Computed values

Crystal; Space group; Functional; Energy of formation [eV per atom]
ZrGa7; Fm-3m; r2SCAN meta-GGA; -0.12